DFT results

compound	system	functional	remark	reaction enthalpy at 298 K [eV]
reaction MoO2I2(g) + 2 N2H4(g) → Mo(s) + 2 H2(g) + 2 N2(g) + 2 H2O(g) + 2 I(g)	-	ωB97M(2) with measured sublimation enthalpies	the same calculation in ωB97M-V missed its lab check	0.36
the reaction Ru(acac)3(g) + 3/2 Al(CH3)3(g) → Ru(s) + 3/2 Al(acac)(CH3)2(g) + 15/4 C2H4(g) + 3/2 CO2(g)	acac: acetylacetonate	ωB97M(2) with measured sublimation enthalpies	the same calculation in ωB97M-V missed its lab check	-1.68
reaction Rh(CH2CHCH2)3(g) + 18 HCOOH(g) → Rh(s) + 27 CO(g) + 33/2 H2(g) + 9 H2O(g)	-	ωB97M(2) with measured sublimation enthalpies	the same calculation in ωB97M-V missed its lab check	15.32
reaction IrCl(CO)3(g) + 1/2 H2(g) → Ir(s) + 3 CO(g) + HCl(g)	-	ωB97M(2) with measured sublimation enthalpies	the same calculation in ωB97M-V missed its lab check	1.80
gas-to-solid reaction forming one MoSi₂(s) from Mo(CO)₆(g) and 2 SiH₃CH₃(g), with 6 CO(g), 2 H₂(g) and 2 CH₄(g) as by-products	-	ωB97M(2) with measured sublimation enthalpies and rev-vdW-DF2's formation energy of the solid	the same calculation in ωB97M-V missed its lab check	0.87
net ALD reaction PtF₆(g) + 5/4 Si₂H₆(g) → PtSi(s) + 15/4 H₂(g) + 3/2 SiF₄(g)	-	ωB97M-V with measured sublimation enthalpies and rev-vdW-DF2's formation energy of the solid	this method missed its lab check	-21.03